Simulation summary

PBEsol run on BaTa3O6 in Cm, neutral Ta interstitial, 30-atom cell, from the pure elements finished: formation energy = 3.85 eV